At the r²SCAN level, BaV$_{2}$PdO$_{8}$ in P-3 shows an electron band mass of 3.26 mₑ.
At the r²SCAN level, Hf$_{2}$ZrPbO$_{8}$ in I-4 shows an electron band mass of 0.74 mₑ.
At the r²SCAN level, CaCdBr$_{2}$ in R-3m shows an electron band mass of 0.39 mₑ.
According to AM05, RbNaSe in P4/nmm has an electron band mass of 0.24 mₑ.